Calculated properties

Compound, Symmetry, System, Functional, Remark, Density of electronic states g(E) within roughly 0.4 eV on either side of the Fermi level [states/eV per atom]
Sn7Ge2Si7, P2, "Vac_Sn× (site 1 of 5), 32-atom cell", DFT (LDA), doubtful: a label or description may not fit the structure that was computed, 0.176
Ta4C2SiGe, P-6m2, "Ge_Si×, 32-atom cell", DFT-PBEsol, -, 0.345
Sn4Ge11Si, P3m1, "Sb_Sn (site 3 of 4), 1 in 12", optPBE-vdW, -, 0.192
RuPdSi4, R-3m, -, r²SCAN+rVV10, -, 0.354